DFT results

Within transition-state theory on HSE06-D3(BJ)//r2SCAN+rVV10, the reaction O-H* + Ir(acac)3 → O-Ir(acac)2* + Hacac (Ir(acac)3 = tris(acetylacetonato)iridium) at a full inhibitor layer of (dimethylamino)trimethylsilane (bound by SiMe3(NMe2) + H* → SiC3H9* + C2H7N; 0.7 per nm²) on methylated amorphous SiO2 (a model of SiOCH), with 2.8 Si-CH3 and 1.4 OH per nm² (1.45 nm² cell, gas at 10 Pa) (remark: not checked against measurements; crowded by its periodic images; one patch of a glass that a learned potential made; the slab may have a lower form; with estimated vibrations) is found to have an activation energy for reaction out of the adsorbed state from the Arrhenius equation at 250 °C of 2.53 eV, a log10 of the first-order rate constant for reaction of the adsorbed species, in s⁻¹, at 250 °C of -13.8 and a log10 of forward reaction events per site per second at 250 °C, disregarding the reverse reaction of -18.6.